formula & symmetry & case & theory & calculated minimum direct band gap [eV] \\
\hline
KAlTe2 & Cccm, no. 66 & - & DD-r2SCANH & 3.223 \\
InGa2TeSe2 & P3m1 & at 1 GPa & M06-HF & 5.446 \\